Calculated properties

When a Zn atom (bonded to 5 O; to 4 O without the defect; 3.82 Å from the defect) at an O vacancy holding two H (charge 0; as two H on metals; the missing O was bonded to 2 In, 1 Ga and 1 Zn; nearest metals Zn at 2.1 Å, In at 2.2 Å, Ga at 2.3 Å, In at 2.4 Å and In at 3.3 Å) in a-In–Ga–Zn–O with cation ratio In:Ga:Zn = 1:2:1 is calculated with HSE06 on r2SCAN geometries (remark: such values missed their lab check; a learned potential made the glass), the zinc-67 quadrupolar coupling C_Q is -24.5 MHz.
We ran r2SCAN+rVV10 on a single Ti adatom on bare CoSi2(111), ending in a Si-Co-Si trilayer (remark: this method missed its lab check on metal adatoms) and found that its adsorption energy referenced to the isolated gas-phase atom (negative if bound) is -6.476 eV.
We ran GGA-PBEsol on Fe at the Ga position in corundum-type Ga₂O₃ (q = +2, spin state 2S = 3) and found that its Fe-O bond length (3 nearest O atoms) is 1.81 Å, its Fe–O bond-stretching force constant (3 nearest O neighbours) is 10.0 eV/Å², its Fe–O distance (4th to 6th nearest O atoms) is 1.95 Å and its radial spring constant between iron and the 4th to 6th closest oxygen atoms is 3.8 eV/Å².
We ran r2SCAN+rVV10 on a surface O atom (bonded to H and Al, and to Zr of the adsorbate; 0.5 Å below the adsorbate-free surface's top heavy atom) beside reacted Zr(NEtMe)4 (turned into C12H33N4Zr (with H from the slab, on O)) on Al₂O₃ (amorphous, 7.2 surface OH per nm²) (at a coverage of 0.45/nm²) (remark: one small patch, and a learned potential made the glass; the surface is metastable, as it has a lower form; other products may be lower) and found that its bond length d(O-H) is 0.96 Å, its bond length d(O-Al) is 1.91 Å and its surface–adsorbate O–Zr bond length is 2.24 Å.